{"compound": "Mg-Hf co-doped wurtzite AlN with 8.33% Mg and 8.33% Hf on the cation sites", "system": "(0001) layer biaxially strained by 0%, one Al40Mg4Hf4N48 quasirandom cell, no configurational averaging", "method": "HSE06 on r2SCAN+rVV10 geometries", "remark": "this method missed its lab check", "calculated E_g (counting any defect levels) [eV]": 4.0}
{"compound": "AlN in the flat-layer P6_3/mmc-type hexagonal structure (planarity imposed), with Mg on 8.33% and Ta on 4.17% of cation sites", "system": "unstressed, disorder represented by a single Al42Mg4Ta2N48 quasirandom cell", "method": "r2SCAN+rVV10", "remark": "the same calculation in HSE06 missed its lab check", "calculated E_g (counting any defect levels) [eV]": 2.1}
{"compound": "P42/nmc tetragonal HfO2, Al on 6.25% of cation sites, compensating O vacancies on 1.56% of O sites", "system": "coherent with the (111) plane of the polar phase at 0% biaxial strain, in its own most stable orientation, one SQS supercell (Hf30Al2O63)", "method": "HSE06 on r2SCAN+rVV10 geometries", "remark": "not checked against measurements; the tetragonal cell is distorted, and is tetragonal only on average", "calculated E_g (counting any defect levels) [eV]": 5.9}
{"compound": "polar orthorhombic (Pca21) HfO2 with Nd on 6.25% of the cation sites and compensating vacancies on 1.56% of the O sites", "system": "unstressed, disorder represented by a single Hf30Nd2O63 quasirandom cell", "method": "HSE06 on r2SCAN+rVV10 geometries", "remark": "not checked against measurements; 4f levels left out", "calculated E_g (counting any defect levels) [eV]": 4.9}
{"compound": "monoclinic ZrO2, space group P21/c, doped with strontium (3.12% of cation sites) and containing 1.56% compensating oxygen vacancies", "system": "coherent with the (001) plane of the polar phase at -1% biaxial strain, in its own most stable orientation, one SQS supercell (Zr31SrO63)", "method": "DFT-PBEsol", "remark": "not checked against measurements", "calculated E_g (counting any defect levels) [eV]": 3.7}
{"compound": "layered hexagonal (held flat) Al0.67Sc0.33N with Zn on 6.25% of the cation sites and compensating vacancies on 2.08% of the N sites", "system": "stress-free, one quasi-random Al29Sc16Zn3N47 cell", "method": "HSE06 on r2SCAN+rVV10 geometries", "remark": "this method missed its lab check", "calculated E_g (counting any defect levels) [eV]": 1.3}
{"compound": "AlN in the flat-layer P6_3/mmc-type hexagonal structure (planarity imposed), with Zn on 8.33% and Ti on 8.33% of cation sites", "system": "unstressed, disorder represented by a single Al40Zn4Ti4N48 quasirandom cell", "method": "HSE06 on r2SCAN+rVV10 geometries", "remark": "this method missed its lab check", "calculated E_g (counting any defect levels) [eV]": 2.6}
{"compound": "Ca-Si co-doped wurtzite AlN with 25% Ca and 25% Si on the cation sites", "system": "unstressed, disorder represented by a single Al24Ca12Si12N48 quasirandom cell", "method": "HSE06 on r2SCAN+rVV10 geometries", "remark": "this method missed its lab check", "calculated E_g (counting any defect levels) [eV]": 3.4}
{"compound": "monoclinic (P21/c) ZrO2 with La on 12.5% of the cation sites, Ge on 6.25% of the cation sites and compensating vacancies on 3.12% of the O sites", "system": "stress-free, one quasi-random Zr26La4Ge2O62 cell", "method": "HSE06 on r2SCAN+rVV10 geometries", "remark": "not checked against measurements", "calculated E_g (counting any defect levels) [eV]": 5.0}
{"compound": "polar orthorhombic (Pca21) Hf0.5Zr0.5O2 with Sr on 6.25% of the cation sites and compensating vacancies on 3.12% of the O sites", "system": "stress-free, one quasi-random Hf15Zr15Sr2O62 cell, uniform polarization reversal with the polar and spacer layers swapping roles", "method": "HSE06 on r2SCAN+rVV10 geometries", "calculated E_g (at the transition state) [eV]": 5.3}
{"compound": "zinc-blende-type AlN alloyed with Sc at a cation fraction of 25%", "system": "unstressed, disorder represented by a single Al36Sc12N48 quasirandom cell", "method": "DFT-PBEsol", "remark": "the same calculation in HSE06 missed its lab check", "calculated E_g (counting any defect levels) [eV]": 2.9}
{"compound": "Sr- and O-deficient SrTiO3 perovskite (1 V_Sr and 1 V_O in 4 formula units)", "system": "most stable of the configurations tested, unstressed, P1 space group", "method": "DD-PBE0 on r2SCAN+rVV10 geometries", "remark": "not checked against measurements", "calculated E_g [eV]": 3.9}
{"compound": "perovskite SrTiO3 with 3 Zr for Ti in 8 formula units", "system": "one quasi-random cell, stress-free, space group P1", "method": "DD-PBE0 on r2SCAN+rVV10 geometries", "remark": "not checked against measurements", "calculated E_g [eV]": 4.1}
{"compound": "zinc-blende-type Ga0.75Sc0.25N alloyed with In at a cation fraction of 8.33%", "system": "unstressed, disorder represented by a single Ga32Sc12In4N48 quasirandom cell", "method": "DFT-PBEsol", "remark": "the same calculation in HSE06 missed its lab check", "calculated E_g (counting any defect levels) [eV]": 2.1}
{"compound": "antipolar o-Hf0.5Zr0.5O2 (Pbca) with 6.25% Zn cation substitution compensated by 3.12% vacancies on the O sublattice", "system": "unstressed, disorder represented by a single Hf15Zr15Zn2O62 quasirandom cell", "method": "DFT-PBEsol", "remark": "not checked against measurements", "calculated E_g (counting any defect levels) [eV]": 3.7}
{"compound": "wurtzite ZnO with 16.7% Cd on the cation sublattice", "system": "unstressed, disorder represented by a single Zn40Cd8O48 quasirandom cell", "method": "HSE06 on r2SCAN+rVV10 geometries", "remark": "this method missed its lab check", "calculated E_g (counting any defect levels) [eV]": 2.2}